| Crystal | Symmetry | Case | Theory | Result |
|---|---|---|---|---|
| Sn2SiGeO8 | I-4 | - | DFT (PBEsol) | V/N 10 Å^3/atom |
| cubic AlF₃ | - | under biaxial strain of -2% in the (001) plane | DFT (r2SCAN) | total energy per atom referenced to zero strain 12.35 meV/atom; average in-plane normal stress (+ tensile, − compressive) -8.175 GPa |